Simulation summary

| crystal | symmetry | case | functional | electron effective mass m* [m₀] |
|---|---|---|---|---|
| tetragonal CsK2AsO4 | I-42m, no. 121 | +0.5% [110] uniaxial strain | r²SCAN | 0.44 |